Calculated properties

crystal, system, theory, remark, result
amorphous In-Ga-Zn-O (In:Ga:Zn = 2:2:1), "Zn atom (bonded to 4 O at 1.91 to 2.12 Å), quenched structure 3, no defects", r2SCAN, such values missed their lab check; a learned potential made the glass, quadrupole coupling C_Q of ⁶⁷Zn 20.9 MHz; field-gradient asymmetry η 0.65
second transition state in the aqueous cleavage of the Si-H bond of Si(OSiH3)2(SiH3)-H (a cluster model of silicon's native oxide) by F⁻, "3 further explicit waters, etchant at 1 mol/L, associative path; at this point: Si-H breaks and H transfer", B3LYP-D4/C-PCM, -, Si-H distance (bond to the leaving group) 2.166 Å; magnitude of the imaginary frequency 656 cm-1
α-cristobalite SiO2(101) with 4.9 single silanols per nm², "etch step (*O)3Zr(OH) + HCl(g) → (*O)3ZrCl + H2O(g) (HCl replacing OH; Zr in place of the reacting Si atom), 1.63 nm² cell", r2SCAN+rVV10, "a lower adsorbed state, with the proton already passed, may exist", zero-point correction to the adsorption energy before reaction 0.06 eV
cuprite Cu₂O, Fe at the Cu position (FeCu), r2SCAN, -, "unpaired electrons (charge +1) 4; unpaired electrons (charge 0) 3; local moment on the Fe atom (charge +1, in its PAW sphere) 3.28 μB; local moment on the Fe atom (charge 0, in its PAW sphere) 3.04 μB"